r2SCAN gives neutral V_N (next to 1 Al, 1 Ga and 2 Sc) in ScGaAl₂N₄ (space group Pm, monoclinic) (under +3% of biaxial strain in the (010) plane ({11-20} on the underlying hexagonal axes), 32-atom cell) a total magnetic moment per cell of 1 μB and a maximum atom-resolved spin moment of 0.153 μB.
HSEsol gives a neutral P-on-Zn antisite in LiZnP (space group F-43m) (24-atom cell) (remark: doubtful) a total magnetic moment per cell of 0.250 μB and a maximum atom-resolved spin moment of 0.064 μB.
PBE gives Co substituting for Si (site 2 of 8) in GeSi2 (space group P1) (1 in 16) (remark: doubtful) a total magnetic moment per cell of 0.103 μB and a maximum atom-resolved spin moment of 0.068 μB.
LDA gives Fe substituting for W in 2H-WSe2 (space group P63/mmc) (under +4.5% of biaxial strain in the (0001) plane, 25% Fe) (remark: doubtful: the moment doesn't fit the electron count, so bands are partly filled on this k-mesh) a total magnetic moment per cell of 1.557 μB and a maximum atom-resolved spin moment of 1.846 μB.
HSE06 predicts that Cl_S (next to 3 Zr) in ZrVS₄ (space group P-6m2, hexagonal) (under +1% of biaxial strain in the (0001) plane, 1 in 16) has a total magnetic moment per cell of 3.366 μB and a maximum atom-resolved spin moment of 1.160 μB.
revPBE gives a neutral Mg vacancy in Mg2ZnO3 (space group P-3m1) (24-atom cell) a total magnetic moment per cell of 2 μB and a maximum atom-resolved spin moment of 0.270 μB.
LDA predicts that Te_I in K₃ClI₂ (space group P-3m1, trigonal) (1 in 8) has a total magnetic moment per cell of 1 μB and a maximum atom-resolved spin moment of 0.334 μB.
PBE+D3(BJ) predicts that As_Se (site 3 of 3) in In₃GaTeSe₃ (space group P3m1, trigonal) (8.33% As) (remark: doubtful) has a total magnetic moment per cell of 0.143 μB and a maximum atom-resolved spin moment of 0.014 μB.
vdW-DF-C09 predicts that N_O (site 1 of 6) in HfZr₃O₈ (space group Amm2, orthorhombic) (6.25% N) has a total magnetic moment per cell of 1 μB and a maximum atom-resolved spin moment of 0.608 μB.
revPBE predicts that Ge substituting for B in KBBF (KBe2BO3F2) (space group R32) (1 in 4) has a total magnetic moment per cell of 1 μB and a maximum atom-resolved spin moment of 0.487 μB.
PBE predicts that neutral Zn_Sn in ZnSnS₃ (space group R3c, rhombohedral) (30-atom cell) (remark: doubtful: the moment doesn't fit the electron count, so bands are partly filled on this k-mesh) has a total magnetic moment per cell of 1.76 μB and a maximum atom-resolved spin moment of 0.138 μB.
PBE predicts that Bi_Sn (site 1 of 2) in HfSn₃O₈ (space group Cmmm, orthorhombic) (1 in 6) (remark: doubtful) has a total magnetic moment per cell of 0.250 μB and a maximum atom-resolved spin moment of 0.049 μB.
PBEsol predicts that neutral Hᵢ in Li₄NI (space group R-3m, rhombohedral) (24-atom cell) (remark: doubtful: the moment doesn't fit the electron count, so bands are partly filled on this k-mesh) has a total magnetic moment per cell of 0.703 μB and a maximum atom-resolved spin moment of 0.015 μB.
PBE+D3(BJ) gives N_O in stishovite (SiO₂) (space group P4₂/mnm, tetragonal) (1 in 16) a total magnetic moment per cell of 1 μB and a maximum atom-resolved spin moment of 0.660 μB.
PBEsol predicts that Na_Mg in MgCoGeO₄ (space group Imma, orthorhombic) (1 in 4) (remark: doubtful) has a total magnetic moment per cell of 0.000 μB and a maximum atom-resolved spin moment of 2.419 μB.
LDA gives Hg_B in zinc-blende BP (1 in 27) (remark: doubtful) a total magnetic moment per cell of 0.398 μB and a maximum atom-resolved spin moment of 0.049 μB.
rev-vdW-DF2+U gives Cl_O (site 1 of 2) in ScBi₂FeO₆ (space group R3, rhombohedral) (16.7% Cl) (remark: not the ground state) a total magnetic moment per cell of 4 μB and a maximum atom-resolved spin moment of 3.715 μB.
HSE06 predicts that neutral V_Al in GaAlN₂ (space group R-3m, rhombohedral) (32-atom cell) (remark: doubtful) has a total magnetic moment per cell of 0.500 μB and a maximum atom-resolved spin moment of 0.283 μB.
r²SCAN+D3(BJ) gives neutral V_Ga (site 1 of 8) in Ga₄Se₃S (space group P3m1, trigonal) (48-atom cell) (remark: doubtful) a total magnetic moment per cell of 0.129 μB and a maximum atom-resolved spin moment of 0.026 μB.
PBEsol predicts that Cd substituting for Ag in AgNO3 (space group R3c) (25% Cd) (remark: doubtful) has a total magnetic moment per cell of 0.184 μB and a maximum atom-resolved spin moment of 0.036 μB.
WC gives Se_As in Al₄P₃As (space group R3m, rhombohedral) (1 in 4) (remark: doubtful) a total magnetic moment per cell of 0.328 μB and a maximum atom-resolved spin moment of 0.006 μB.
PBE predicts that F_O (next to 2 Al) in ScAlO₃ (space group R32, rhombohedral) (16.7% F) has a total magnetic moment per cell of 1 μB and a maximum atom-resolved spin moment of 0.394 μB.
vdW-DF-cx predicts that neutral Wᵢ in W₄S₅Se₃ (space group P3m1, trigonal) (36-atom cell) has a total magnetic moment per cell of 0.000 μB and a maximum atom-resolved spin moment of 0.000 μB.
r2SCAN predicts that a neutral Al interstitial in InBAlAs3 (space group Imm2) (30-atom cell) has a total magnetic moment per cell of 1 μB and a maximum atom-resolved spin moment of 0.053 μB.